{"formula": "WC-type NNb", "case": "+2% biaxial strain in the (0001) plane", "xc": "optB88-vdW", "remark": "without LO-TO splitting", "highest optical phonon frequency at Γ [cm-1]": 503}
{"formula": "hexagonal Bi3Ca5", "sg": "P63/mcm, No. 193", "xc": "PET-OMAD-S (machine-learned potential)", "Hill-averaged shear modulus GH [GPa]": 24.07, "VRH-averaged elastic modulus E [GPa]": 58.35, "elastic stiffness c11 [GPa]": 80.14, "elastic stiffness c12 [GPa]": 20.35, "elastic stiffness c13 [GPa]": 15.97, "elastic stiffness c33 [GPa]": 48.77}